| compound | space group | method | bulk modulus [GPa] |
|---|---|---|---|
| BaAg₈S₅ | P2₁/m | r²SCAN+rVV10 | 59 |
| SbAsO₃ | Cc | r²SCAN+rVV10 | 17 |
| Zr₆CuAu₂ | Fmmm | r²SCAN | 122 |
| Th5Sn2As4N4 | R-3m | r²SCAN+rVV10 | 90 |